Formula; Theory; Interfacial binding energy (E_b) [meV Å⁻²]; Interlayer spacing [Å]; Interface dipole Δ [eV]
MgAl2S4 on antimonene; r²SCAN+rVV10; 10.8; 3.77; -0.132
2D heterostructure LaOI/WSi2N4; r²SCAN+rVV10; 14.3; 3.55; 0.0499